interstitial O near the interface of SiO2 on Si(001) (model 2), 5.7 Å into the amorphous SiO2 from interface 2, bonded to 1 O + 1 Si at charge 0, bonded to 2 Si at charge -2 by r2SCAN meta-GGA (remark: one site in one model; shallow levels aren't counted) -> ground-state charge state in the p-type limit (EF at the Si VBM) 0.00 e, most stable charge state for a Fermi level at the Si conduction-band edge -2 e